First-principles data

* β-Si<sub>3</sub>N<sub>4</sub>(0001) covered with NH<sub>2</sub> (6.0 nm⁻²) and NH (6.0 nm⁻²), band of the antisymmetric C-H stretch of CH3 bonded to C (4 modes per cell) at the reacting site after the step Ru(dmbd)(CO)3 → Ru(dmbd)(CO)2* + CO (dmbd = 2,3-dimethylbutadiene), 1.5 nm² per periodic cell: DFT-PBEsol (remark: the product may have lower forms) mean internuclear distance r of the bonds taking part in the stretch 1.103 Å